A-lanthana, complex of a Hf atom occupying a La lattice site and H at an interstitial site, charge -1, spin 1/2, about Cs symmetry, nucleus: La with 7 O at 2.39 to 2.93 Å, with the most spin, mean of 2 alike / PBEsol on HSE06 geometries (remark: hardly checked against measurements for such a metal; a lower, rearranged state exists; the cell is far too small for this state; the orbital term is left out, and may be large; the isotropic part lacks core polarization) / isotropic hyperfine constant a_iso of ¹³⁹La 21.9 MHz / anisotropic HF constant b of ¹³⁹La (defined by A∥ = a + 2b) 8.57 MHz